{"formula": "Ba3CdO4", "sg": "Pm-3m", "xc": "PET-OMAD-S (machine-learned potential)", "remark": "doubtful: the cell and its end members may not have kept one structure", "mixing enthalpy with respect to Fm-3m CdO and Fm-3m BaO [meV/atom]": 118.6}
{"formula": "BaCd3O4", "sg": "Pm-3m", "xc": "r²SCAN", "remark": "doubtful: it includes the strain energy of another functional's geometry", "mixing enthalpy with respect to Fm-3m CdO and Fm-3m BaO [meV/atom]": 190.1}